Calculated properties

At the PBEsol level, LaSO (Cmce) (remark: doubtful) shows a directional harmonic mean hole mass ⟨1/mh*⟩⁻¹ of 0.909 m_e.
At the PBEsol0 level, Cs₃K₂AgBi₂ (C2/m) shows a computed band-gap energy of 1.5 eV.
According to r2SCAN, Mg₄Zn₂CoNiF₁₆ (P1̄) has a mean interatomic distance between nickel and its 6 nearest neighbouring atoms of 2.010 Å.
According to MACE-MPA-0 (machine-learned potential), TaNbRh₆ (P4/mmm) has a volume per atom of 15 A^3/atom.
According to r2SCAN, Si substituting for Sb (3-fold site) in KV3Sb5 (P6/mmm) (1 in 15) has a unit-cell edge length a of 5.430 Å, a length of lattice vector c of 9.203 Å, a mean dopant-site bond length (CN = 3) of 2.500 Å and a ΔV/V (per-atom volumes) of -1.090 %.
According to HSE06, YScO₄ (Cm) has a unit-cell edge length a of 6.683 Å, a b of 3.542 Å, a length of lattice vector c of 5.943 Å, a D_calc of 4.697 g/cm³, a ⟨dNN⟩ of 1.909 Å and a β (conventional cell) of 95.91 degrees.
At the HISS level, an Al-on-Zn substitution in RuZn₄ (I4/m) (on 1 of 20 sublattice sites) shows a density of electronic states g(E) within roughly 0.4 eV on either side of the Fermi level of 0.195 states/eV per atom.
At the HSE06 level, RuNi₅ (Amm2) (remark: doubtful: it includes the strain energy of another functional's geometry) shows a formation enthalpy of 0.0 eV atom⁻¹.